Simulation summary

With r²SCAN+rVV10, we obtain for a Ru atom (bonded to 7 C) of intact adsorbed tricarbonyl(2,3-dimethylbutadiene)ruthenium on hydroxylated m-HfO2(-111) with terminal and bridging OH coverages of 2.3 and 2.3 nm⁻² (areal coverage of 0.76 per square nanometer) a shortest bond length Ru-C of 1.89 Å, a longest bond length Ru-C of 2.23 Å and a height above the adsorbate-free surface's top heavy atom of 2.8 Å.
Calculations on a Ru atom (bonded to 7 C, and to Mo of the surface) of intact adsorbed tricarbonyl(2,3-dimethylbutadiene)ruthenium on bare Mo(110) surface (areal coverage of 0.89 per square nanometer) with r²SCAN+rVV10 (remark: at best metastable, as a reacted form is lower) yield a shortest bond length Ru-C of 1.99 Å, a longest bond length Ru-C of 2.23 Å, a bond length Ru-Mo (to the surface) of 2.74 Å and a height above the adsorbate-free surface's top heavy atom of 2.3 Å.